Calculated properties

DFT-r2SCAN run on GeMnTa (space group P-62m), (20-21) facet finished: surface energy = 2.0 J/m²
DFT-r2SCAN run on ErMo4Na5O16 (space group I4_1/a) finished: formation energy = -2.4 eV per atom
DFT-r2SCAN run on KPt2 (space group Fd-3m) finished: formation energy = -0.3 eV per atom
DFT-r2SCAN run on V3S4 (space group P63/m) finished: net magnetic moment = 0.0 μB per atom
DFT-PBEsol run on tsumoite (BiTe), (0001) facet finished: surface energy = 0.1 J/m²
r2SCAN+rVV10 run on Ca3S2Se2Sr (space group I4/mmm), face: (0 0 1) finished: mean surface energy of the equilibrium shape = 0.56 J/m², share of the equilibrium shape on its main form of face = 66 %, flatness of the equilibrium shape = 1.02, elongation of the equilibrium shape = 1, sphericity of the equilibrium shape = 0.81, formation energy of a 5 nm particle = -2.256 eV per atom
DFT-r2SCAN run on NiTe4Ti2 (space group P2/c) finished: net magnetic moment = 0.0 μB per atom
the study of adsorption in HSE06+D4 (starting from r2SCAN's structures) run on Ni5Sb4O15 (space group P-3), (0001) surface, slab: large finished: adsorption energy of OH by HSE06+D4 = 1.37 eV